Computed values

[r2SCAN+rVV10 with HSE06 band edges] La2Hf2O7(110) on BaSiN2(010): band offset VBM(La2Hf2O7) − VBM(BaSiN2) = -3.08 eV, band offset CBM(La2Hf2O7) − CBM(BaSiN2) = -1.31 eV
[r2SCAN+rVV10 with HSE06 band edges] C2/c GdNbO4(010) on P2/c GdTaO4(010) (remark: 4f levels left out): band offset VBM(GdNbO4) − VBM(GdTaO4) = -0.0368 eV, band offset CBM(GdNbO4) − CBM(GdTaO4) = -0.452 eV